Calculated properties

orthorhombic KSc3O5 (potassium scandium oxide) in Pnma, No. 62 by r2SCAN+rVV10 -> shear modulus 53 GPa, Young's modulus 133 GPa